First-principles data

NaGeTe2(100) (space group P2/c, no. 13)
functional: r²SCAN+rVV10
surface energy: 0.2 J/m2

HgS2(11-2) (space group C2/c, no. 15)
functional: r²SCAN
remark: perhaps lowered by a distortion
surface energy: 0.1 J/m2

ordered SiTe0.5S1.5(010) (space group P222_1, no. 17)
functional: r²SCAN+rVV10
surface energy: 0.7 J/m2

VB4(101) (space group Pnnm, no. 58)
functional: r²SCAN
surface energy: 2.2 J/m2

half-Heusler YPdBi (space group F-43m), (110) surface
functional: r²SCAN
surface energy: 1.1 J/m2

Sc2Ru3Si(20-23) (space group P6_3/mmc, no. 194)
functional: r²SCAN
surface energy: 2.0 J/m2

GeSb2Te4 (GST124) (space group R3m, no. 160), (0001)-oriented surface
functional: r²SCAN+rVV10
surface energy: 0.2 J/m2

PdCu6Zn(110) (space group Fm-3m, no. 225)
functional: r²SCAN
surface energy: 1.7 J/m2

Mg2HfIr2Cu(103) (space group P4/mmm, no. 123)
functional: r²SCAN
surface energy: 1.6 J/m2

YTcB2(101) (space group Pnma, no. 62)
functional: r²SCAN
surface energy: 2.1 J/m2

Sc31N32(100) (space group Pm-3m, no. 221)
functional: r²SCAN
surface energy: 1.3 J/m2

MgAu2O4(001) (space group C222_1, no. 20)
functional: r²SCAN
surface energy: 1.2 J/m2

Ca3Sc4O8(11-23) (space group R-3m, no. 166)
functional: r²SCAN
surface energy: 1.1 J/m2

KAu8Ga14(105) (space group I4/mmm, no. 139)
functional: r²SCAN+rVV10
surface energy: 1.0 J/m2

SrV2O6 (strontium metavanadate) (space group Pnma, no. 62), (011)-oriented surface
functional: r²SCAN
surface energy: 0.6 J/m2

WMoS4 (space group P-6m2), (10-12) surface
functional: r²SCAN+rVV10
remark: may be polar
surface energy: 1.5 J/m2

Pb2HfO4(100) (space group Pbam, no. 55)
functional: r²SCAN
surface energy: 0.4 J/m2

Mg4VO5(10-17) (space group R-3m, no. 166)
functional: r²SCAN+U
surface energy: 1.4 J/m2

Sr5Al2Sb6(010) (space group Pbam, no. 55)
functional: r²SCAN+rVV10
surface energy: 0.7 J/m2

HgInO2 (space group R-3m), (0001) surface
functional: r²SCAN
surface energy: 0.3 J/m2

CaLaIn6 (space group Fm-3m), (100) surface
functional: r²SCAN
surface energy: 0.7 J/m2

K2Cd2(SO4)3(100) (space group P2_13, no. 198)
functional: r²SCAN
surface energy: 0.5 J/m2

Cs4Te3S3 (space group P21), (111) surface
functional: r²SCAN+rVV10
surface energy: 0.3 J/m2

Sr2CaOs9Pt3Sb36(10-11) (space group P-3, no. 147)
functional: r²SCAN
remark: may be polar
surface energy: 1.1 J/m2